DFT results

AgAsO3 in R-3, no. 148 by r2SCAN => density ρ 6.43 g/cm3, formation energy ΔE_cp relative to the most competing phases -23 meV/atom, cohesion energy 3.84 eV per atom
Os (osmium) in P6/mmm, no. 191, no spin by r2SCAN => enthalpy of formation 1.23 eV per atom